Computed values

crystal & space group & case & method & remark & result \\
\hline
PbCdZn2Se4 & I-4 & (100) surface, 12.2 Å film & HSE06 & doubtful: the cells may differ in a second way, such as a distortion that only some of them made, so their differences needn't come from the stated change & ionisation energy 5.7 eV \\
cesium manganese tin telluride (Cs2MnSnTe4) & P-1, #2 & - & r²SCAN+rVV10 & - & maximum local spin moment 4.504 μB \\
lanthanum copper oxide (LaCuO3) & R-3c, #167 & Ba incorporated on the La sublattice, 1 in 8 & HSEsol & - & near-Fermi-level density of states (DOS, window half-width ≈ 0.4 eV) 0.156 states/eV per atom \\
ScFeGe & I4/mmm & Si substituting for Ge, 1 in 10 & PBEsol & - & near-Fermi-level density of states (DOS, window half-width ≈ 0.4 eV) 0.617 states/eV per atom; spin polarization ratio near the Fermi energy -16.35 %; net spin magnetisation per cell 2.304 μB; maximum local spin moment 0.388 μB \\
Ga2AlN2P & P63mc, #186 & - & PBEsol & - & near-Fermi-level density of states (DOS, window half-width ≈ 0.4 eV) 0.057 states/eV per atom; modulus of rigidity (Hill average) 70.64 GPa; E_VRH 180.6 GPa; single-crystal elastic constant C11 229.4 GPa; single-crystal elastic constant C12 90.25 GPa; single-crystal elastic constant C13 76.15 GPa \\
copper gallium silicide (Cu8GaSi2) & Immm, #71 & - & LDA & - & near-Fermi-level density of states (DOS, window half-width ≈ 0.4 eV) 0.263 states/eV per atom \\
ordered Sc1.5In0.5HfN3 & Pm, #6 & - & HSE06 & - & near-Fermi-level density of states (DOS, window half-width ≈ 0.4 eV) 0.153 states/eV per atom \\
ordered Sn0.125Ge0.875Se0.125Te0.875 & P1, #1 & neutral Ge vacancy (site 4 of 7), 32-atom cell & HSE06 & - & calculated largest gap near E_F 0.388 eV; calculated HOMO-LUMO gap 0.000 eV \\